DFT results

- SnSi2 in #141, -2.25% (001) biaxial strain: PET-OMat-S (machine-learned potential) volume 24 Å³ per atom